* YTlGeBr6 [P312]: DFT-LDA conduction-band effective mass 1.91 m₀